DFT results

PbMgCd₂TeSSe₂ [P1] was studied in PBEsol, where its shear modulus (Hill average) equals 10.69 GPa, its Young's modulus (Hill average) equals 28.68 GPa, its highest zone-centre vibration of the computed cell equals 317.7 cm⁻¹, its energy of mixing from PbCd3TeSSe2 and PbMg3TeSSe2 in the Cm structure equals 1.102 meV/atom, its Poisson's ratio (Hill average) equals 0.342 and its longitudinal speed of sound in a polycrystal equals 2.839 km/s.
Zr5In [Cmmm] was studied in PBEsol, where its shear modulus (Hill average) equals 35.37 GPa, its Young's modulus (Hill average) equals 95.09 GPa, its Poisson's ratio (Hill average) equals 0.344, its longitudinal speed of sound in a polycrystal equals 4.539 km/s, its transverse speed of sound in a polycrystal equals 2.212 km/s and its elastic Debye temperature equals 264.6 K.